| crystal | space group | case | method | result | measured |
|---|---|---|---|---|---|
| antifluorite magnesium germanide(111) slab | - | 3.7 Å thin film | r²SCAN | calculated E<sub>gap</sub> 1.05 eV | bulk Mg2Ge (cubic, Fm-3m): band gap 0.55 eV |
| NbV | - | (010) film, about 14 Å thick ({110} on the underlying cubic axes), with W for the outermost V | PBE | calculated E<sub>gap</sub> 0.00 eV | - |
| cubic Ag2O | Pn-3m | (111) surface, 13.6 Å film | HSE06+D3(BJ) | E<sub>vac</sub> − E<sub>CBM</sub> 4.07 eV | - |
| MgRuO3 | R3c | - | MACE-MPA-0 (machine-learned potential) | arithmetic mean of the Voigt and Reuss shear moduli 69.36 GPa; polycrystalline Young's modulus (Hill) 183.7 GPa; second-order elastic constant C<sub>11</sub> 275.1 GPa; second-order elastic constant C<sub>12</sub> 136.5 GPa; second-order elastic constant C<sub>13</sub> 133.6 GPa; second-order elastic constant C<sub>33</sub> 221.0 GPa | - |